First-principles data

We ran DFT (r2SCAN) on an H atom (neighbours Ga at 1.60 Å (which has 3 O); nearest O at 2.80 and 2.90 Å) at an O vacancy holding one H (charge +1; as H on metal; the missing O was bonded to 2 In and 1 Ga; nearest metals Ga at 1.8 Å, In at 2.3 Å, In at 2.4 Å, Ga at 3.3 Å and In at 3.4 Å) in low-density non-crystalline InGaZnO4 (mass density 5.24 g/cm³) (remark: such values missed their lab check, which had only other elements; a learned potential made the glass) and found that its ²H quadrupolar coupling constant (C_Q) is 0.068 MHz and its asymmetry parameter η of the electric field gradient tensor is 0.03.